ωB97M-V/C-PCM//B3LYP-D4 gives the aqueous cleavage of the Si-N bond of Si(NH2)2F-N(SiH3)2 (a cluster model of silicon nitride) by water (helped by NH3) (3 further explicit waters, etchant at 1 mol/L, associative path) (remark: this method missed its lab check) a Gibbs energy of the fifth transition state relative to the separated reactants (Si-O forms, 25 °C) of 58.2 kJ/mol, a Gibbs energy of the fifth intermediate relative to the separated reactants (adduct, 25 °C) of -29.2 kJ/mol, a Gibbs energy of the sixth intermediate relative to the separated reactants (adduct, 25 °C) of 43.9 kJ/mol, a Gibbs energy of the seventh transition state relative to the separated reactants (H transfer, 25 °C) of 48.9 kJ/mol, a Gibbs energy of the seventh intermediate relative to the separated reactants (adduct, 25 °C) of 37.2 kJ/mol and a Gibbs energy of the eighth transition state relative to the separated reactants (Si-N breaks, 25 °C) of 40.5 kJ/mol.
r2SCAN-D4/SMD//B3LYP-D4 gives Si–N bond scission by aqueous HF/HCl in the SiN_x model cluster Si(NH2)F2-N(SiH3)2 (3 extra explicit H2O, [preassociated etchant] = 1 M, associative mechanism) (remark: this method missed its lab check; a structure keeps a stray imaginary mode) a Gibbs energy of the fifth transition state relative to the separated reactants (Si-N breaks, 25 °C) of -55.4 kJ/mol.